Simulation summary

DFT-r2SCAN gives Sr3CaAu2Zn6 (Pm) a mean distance from Ca to its 16 nearest neighbours of 3.410 Å and a mean distance from Sr to its 16 nearest neighbours of 3.474 Å.